PBE0-D3(BJ) predicts that gaseous SiCl3(NC4H8) (NC4H8: pyrrolidino) has a harmonic frequency of the strongest IR band of 583 cm⁻¹.